| Crystal | Symmetry | Method | Calculated minimum vertical band gap [eV] |
|---|---|---|---|
| cubic boron antimonide | F-43m | HSE | 3.739 |